First-principles data

AM05 gives a LuHOSe(010) slab [P21/m, no. 11] (film thickness 7.8 Å) a calculated min. direct gap of 2.812 eV.